First-principles data

With HSE06 on r2SCAN geometries, we obtain for a Ga atom (bonded to 4 O at 1.82 to 1.84 Å) in amorphous InGaZnO4 (defect-free, quenched sample 7) (remark: such values missed their lab check; a learned potential made the glass) a C_Q(⁷¹Ga) of -5.1 MHz.